Calculations on Ir on the Al site (Ir_Al) in A15 V3Al (1 in 8) with r2SCAN meta-GGA yield an electronic density of states near the Fermi level (within about 0.4 eV) of 1.181 states/eV per atom, a degree of spin polarisation around E_F of -8.40 % and a highest spin moment of any atom of 0.342 Bohr magnetons.

With r2SCAN meta-GGA, we obtain for the (100) surface of CaCuBi (P4/nmm) (11.3 Å film) a γ_surf of 0.68 J m-2.

Calculations on Ta6MnFeIr8 (Immm) with r2SCAN meta-GGA yield a density of 18.44 g/cm3, an avg. NN distance r_NN of 2.681 angstrom, an a-axis length of 7.476 angstrom, a b lattice parameter of 8.033 angstrom, a unit-cell edge length c of 8.201 angstrom and an average distance from Mn to its 12 nearest neighbors of 2.773 angstrom.

Calculations on TaIrCo6 (P4/mmm) with r2SCAN meta-GGA yield an a-axis length of 3.613 angstrom and a unit-cell edge length c of 7.333 angstrom.

With DFT (PBEsol), we obtain for Ga3Al3Sb2PAs3 (Cm) an atomic volume of 24.2 Å³ per atom.

With r2SCAN meta-GGA, we obtain for Sn on the vanadium site (Sn_V) in V2W3N5 (P-6m2) (1 in 8) an a-axis length of 2.831 angstrom, a unit-cell edge length c of 14.09 angstrom, a ⟨d⟩ from the doped site to its 6 NNs of 2.239 angstrom and a lattice volume change on a per-atom basis of 2.436 %.

Calculations on the (100) surface of MnBiS2Br (C2/m) (6.2 Å film) with DFT (PBEsol) (remark: not the ground state) yield a γ_surf of 0.48 J m-2.

With MACE-MPA-0 (machine-learned potential), we obtain for BaSn3 (I4/mmm) a single-crystal elastic constant C44 of 20.09 GPa, a ν_H of 0.292, a longitudinal sound speed in the polycrystalline material of 3.007 km s⁻¹, a shear sound speed (polycrystalline) of 1.630 km s⁻¹ and a Debye characteristic temperature from elastic data of 169.6 K.

With SevenNet-0 (machine-learned potential), we obtain for ordered YSc2Al1.5In0.5N5 (C2/m) a shear sound speed (polycrystalline) of 4.450 km s⁻¹ and a Debye characteristic temperature from elastic data of 654.7 K.

With DFT (PBEsol), we obtain for Cu on the Zn site (Cu_Zn) in Sc2RuZn4 (P4/nmm) (1 in 16) an energy of substitution of 0.37 eV.

Calculations on Ag substituting for Zn (6-fold site) in Ca3PtZn8 (R-3m) (1 in 32) with r²SCAN+SOC (remark: doubtful: it includes the strain energy of another functional's geometry) yield an energy of substitution of 0.14 eV.

Calculations on Zr12Ag2ZnGa (Fm-3) with r2SCAN meta-GGA yield an electronic density of states near the Fermi level (within about 0.4 eV) of 0.952 states/eV per atom and a mixing enthalpy with respect to Pm-3 Zr6AgGa and Pm-3 Zr6AgZn of -0.356 meV/atom.

With DFT (PBEsol), we obtain for C on the B site (C_B) (site 1 of 2) in Ga2AlB2As5 (Cm) (1 in 12) (remark: doubtful) an energy of substitution of 2.68 eV.

With DFT (PBEsol), we obtain for a neutral Al vacancy in La3CoAl3Sn2 (P31m) (27-atom cell) an electronic density of states near the Fermi level (within about 0.4 eV) of 0.571 states/eV per atom.

Calculations on Cu on the Mg site (Cu_Mg) in chalcopyrite MgSnSb2 (1 in 10) with r²SCAN+rVV10 (remark: doubtful: it includes the strain energy of another functional's geometry) yield an energy of substitution of 1.39 eV.

Calculations on Ti on the W site (Ti_W) in NbWMn4 (F-43m) (1 in 4) with DFT (PBEsol) (remark: doubtful) yield a total spin moment per cell of 3.009 Bohr magnetons.

Calculations on TiNbV(110) surface (P4/nmm) (8.9 Å film) with DFT-LDA yield an electronic density of states near the Fermi level (within about 0.2 eV) of 1.514 states/eV per atom.

Calculations on Cr6Rh5Pt(001) surface (Immm) (11.2 Å film) with DFT (PBEsol) (remark: doubtful) yield an electronic density of states near the Fermi level (within about 0.2 eV) of 1.204 states/eV per atom and a degree of spin polarisation around E_F of 14.93 %.

With r2SCAN meta-GGA, we obtain for CoPt (R3m) a net spin moment of 1.13 Bohr magnetons per atom. Experiment gives CoPt (tetragonal, P4/mmm) a saturation moment per atom of 1.18 μB.

Calculations on Al on the Zn site (Al_Zn) (site 6 of 8) in ordered ZnS0.375Te0.625 (Pm) (1 in 16) with PET-MAD-S 1.6 (machine-learned potential) yield an energy of substitution of 0.15 eV.

Calculations on TiMo2TaSi4 (Pmm2) with DFT (PBEsol) yield an electronic density of states near the Fermi level (within about 0.4 eV) of 0.489 states/eV per atom.

Calculations on AgHg2AlS4(100) surface (I-42m) (11.5 Å film) with HISS (remark: doubtful: it includes the strain energy of another functional's geometry) yield a γ_surf of 0.40 J m-2.

With mBJ, we obtain for a substitutional Be dopant (Be_C) in cubic diamond (carbon) (1 in 54) a highest spin moment of any atom of 0.310 Bohr magnetons.

With r2SCAN meta-GGA, we obtain for the neutral Na vacancy (V_Na) in sodium germanate (Cm) (36-atom cell) an average outward movement of the atoms coordinating the defect site of 0.148 angstrom and a largest displacement of a host atom of 0.222 angstrom.

With r²SCAN+D3(BJ), we obtain for Cu2SnCl6 (R-3) an atomic volume of 22.6 Å³ per atom.

Calculations on Bi on the vanadium site (Bi_V) in TiVO4 (Pmc2_1) (1 in 4) with DFT-LDA yield a total spin moment per cell of 2 Bohr magnetons and a highest spin moment of any atom of 1.016 Bohr magnetons.

With HSE03, we obtain for Mn2FeInN (P4/mmm) a highest spin moment of any atom of 3.626 Bohr magnetons.

Calculations on Ge on the Al site (Ge_Al) in ordered W1.5Mo1.5Al (R32) (1 in 8) with vdW-DF-cx (remark: doubtful: it includes the strain energy of another functional's geometry) yield an energy of substitution of 0.29 eV.

Calculations on the (010) surface of Cu2HgGeS3Se (Cm) (7.8 Å film) with HSE06 hybrid DFT yield a theoretical band gap of 2.06 eV.

With DFT-LDA, we obtain for a (010) surface slab of PtNi2 (about 11 Å thick, with Fe for the outermost Ni) an electronic density of states near the Fermi level (within about 0.2 eV) of 1.383 states/eV per atom, a degree of spin polarisation around E_F of -56.44 % and a highest spin moment of any atom of 3.063 Bohr magnetons.

Calculations on ScFeCo2Sb2 (Pmn2_1) with r2SCAN meta-GGA yield a heat of formation of -0.33 eV atom⁻¹.

With PBEsol+DMFT, we obtain for Ru on the W site (Ru_W) in WAl5 (P6_322) (1 in 6) a largest local d moment surviving at long times in the paramagnet of 0.070 Bohr magnetons and a max. instantaneous d moment of 1.432 Bohr magnetons.